Calculated properties

crystal  system  theory  remark  result
Al/Ru-terminated RuAl(110) with adsorbed CH3CH  -  r2SCAN+rVV10//rev-vdW-DF2  the same calculation in rev-vdW-DF2 missed its lab check; some starts fell apart, so it may be short-lived; the slab's lower magnetic state isn't used  reaction energy of formation from gaseous CH4 and gaseous H2 1.13 eV
Al on the Ga sublattice near the interface of an Al0.25Ga0.75N film pseudomorphic to GaN(0001)  4.2 Å into the GaN from interface 2, the N face, (000-1), of GaN against Al0.25Ga0.75N, at a site bonded to 4 N, Fermi level at the VBM of GaN, against fcc Al and α-Ga  r2SCAN  one site in one model; not checked against measurements  ΔHf (q = 0) -1.92 eV
nitrogen vacancy (V_N) close to the interface of single-layer WSe2 with h-BN  5.1 Å into the h-BN from interface 1, at a site bonded to 3 B, Fermi level at the VBM of monolayer WSe2, against N2 molecules  r2SCAN+rVV10  one site in one model; not checked against measurements  ΔHf (q = 0) 8.00 eV
interstitial O2 molecule in a-InGaZnO of composition In:Ga:Zn = 2:1:3  at a site beside a void where it rests at charge 0 as a triplet O2 molecule, with O bonded to Zn at 2.36 Å, Zn at 2.43 Å, and O bonded to Zn at 2.20 Å, Fermi level at the conduction band minimum, against O2 gas  HSE06  a learned potential made the glass; not checked against measurements, and a related check on crystals missed; without dispersion; one site in one model  charged-state formation energy (q = -1) 1.46 eV